Computed values

formula & symmetry & case & method & remark & result \\
\hline
amorphous In-Ga oxide (In:Ga = 3:1) & - & O atom (neighbours Ga at 1.87 Å (which has 4 O), Ga at 1.92 Å (4 O), In at 2.33 Å (6 O), In at 2.34 Å (5 O); 2.58 Å from the defect) at an O vacancy (charge +2; the missing O was bonded to 2 In and 2 Ga; nearest metals Ga at 2.2 Å, Ga at 2.3 Å, In at 2.3 Å, In at 2.4 Å and Ga at 3.6 Å), 1 eV broadening, energy scale calibrated to ZnO's measured peak & r²SCAN with a full core hole & not checked against measurements; a learned potential made the glass & absolute height of the 1st of 3 peaks in the oxygen K-edge absorption spectrum 1.30 Mb; oxygen K-edge photoabsorption cross section at peak 2 of 3 0.67 Mb; oxygen K-edge X-ray absorption cross section at peak 3 of 3 0.40 Mb \\
monoclinic HfO2 & P21/c & Rh on Hf's site, charge +1, spin 1, about C1 symmetry & PBEsol on HSE06 geometries & - & sum of Hf atomic spin populations 0.02 electrons; sum of O atomic spin populations 0.98 electrons; sum of Rh atomic spin populations 1.00 electrons \\
rutile stannic oxide & P42/mnm & pair made of a Zn-for-Sn substitution and a Ga-for-Sn substitution (Zn_Sn–Ga_Sn), charge -2, spin 1/2, about Cs symmetry, nucleus: Ga with 6 O at 1.93 to 2.09 Å, part of the defect, 2.09 Å from the atom with the most spin & PBEsol on HSE06 geometries & the isotropic part lacks core polarization & ⁶⁹Ga isotropic hyperfine coupling -54.5 MHz; b(⁶⁹Ga) (axial hf term, A∥ = a + 2b) -0.48 MHz \\
ligand-exchange pathway from ReF6 + SiH2I2 to ReF5I + SiH2FI in the gas phase & - & - & ωB97X-D3(BJ) & - & first reactant's reacting Re–F bond length 1.82 Å; Mayer bond order (MBO) of the reactive Re–F bond in the first reactant 1.07; q_Hirshfeld(Re) in the first reactant 0.92 e; Si–I bond length (reacting bond, second reactant) 2.41 Å; Mayer bond index for the Si-I bond that reacts in the second reactant 1.18; q(Si) (Hirshfeld, second reactant) 0.24 e \\
H2 adsorbed on Ir(100) & - & - & rev-vdW-DF2 & this method missed its lab check on binding energies; some starts fell apart, so it may be short-lived & ΔG_ads (harmonic approximation, 200 °C, 10 Pa) 0.65 eV; ΔG_ads (harmonic approximation, 300 °C, 10 Pa) 0.79 eV; ΔG_ads (harmonic approximation, 400 °C, 10 Pa) 0.92 eV \\
cluster of 5 Nb atoms on Al(111) & - & - & r²SCAN+rVV10 & this method missed its lab check; reactions weren't searched for, so a lower one may exist & energy of the configuration with broken surface bonds relative to the lowest-energy intact one -2.22 eV \\
hydroxylated hexagonal La2O3(0001) at a coverage of 10.0 OH per nm² & - & reaction OH* + N2H4 → NHNH2* + H2O (surface group's replacement), slab model with a 1.20 nm² lateral cell & rev-vdW-DF2//r²SCAN+rVV10 & not checked against measurements & E_ads before reaction (negative = bound) -0.75 eV; reaction energy after desorption of the gaseous product, relative to the separated reactants 0.76 eV; energy change from the separated reactants to the separated products, at the energetically preferred site found 0.58 eV; energy of the adsorbed products relative to the separated reactants, before desorption 0.25 eV; desorption energy of the gaseous product 0.51 eV \\
surface reaction Al(CH3)2Cl* + RuF5* ⟶ Al(CH3)2ClF* + RuF4* on the Al/Ru-terminated RuAl(110) slab & - & - & RPBE//rev-vdW-DF2 & this method puts whole depositions too far uphill; an adsorbate has partly split & ΔE_r (each adsorbed species calculated separately) -0.96 eV \\
amorphous In-Ga-O with In:Ga = 1:2 & - & O atom (bonded to 3 Ga; 3.43 Å from the defect) at an O vacancy holding one H (charge +1; as H on metal; the missing O was bonded to 3 Ga; nearest metals Ga at 1.6 Å, Ga at 2.8 Å, Ga at 2.9 Å, In at 3.1 Å and Ga at 3.5 Å) & HSE06 on r²SCAN geometries & such values missed their lab check; a learned potential made the glass & oxygen-17 quadrupolar coupling C_Q 5.59 MHz \\
diffusion of the pair of substitutional Cl and a vacancy on Si sites along the Σ11 (113)[1-10] symmetric tilt grain boundary in fluorite NiSi2 & - & - & r²SCAN & not checked against measurements & E_seg relative to the same defect in bulk NiSi2 (negative = bound) -1.02 eV \\
bare (0001)-oriented cobalt surface & - & ordered monolayer of the phosphonic acid C10H6F17O3P (R-PO(OH)2 → RPO3* + H2, R = 1H,1H,2H,2H-perfluorodecyl), 1-molecule cell, 3.17 molecules/nm² & r²SCAN+rVV10 on rev-vdW-DF2 geometries & not checked against measurements; uncertain by about 0.2 μB & spin moment of the ferromagnetic slab after coating minus that before 0.9 μB per molecule \\
amorphous In-Ga-Zn-O (In:Ga:Zn = 2:3:1) & - & In atom (bonded to 5 O; 3.38 Å from the defect) at interstitial H (charge +1; as a hydroxyl; nearest metals Zn at 2.5 Å, In at 2.7 Å, Zn at 2.7 Å, In at 2.8 Å and Ga at 3.1 Å) & HSE06 on r²SCAN geometries & such values missed their lab check, which had only other elements; a learned potential made the glass; includes a lasting rearrangement of the glass & ¹¹⁵In nuclear quadrupole coupling constant (C_Q) 241 MHz \\